Computed values

DFT (PBEsol) run on Ca2PbWO6 [C2/m] (remark: doubtful: the cell and its end members may not have kept one structure) finished: energy of mixing from Ca3WO6 and Pb3WO6 in the C2/m structure = 54.31 meV/atom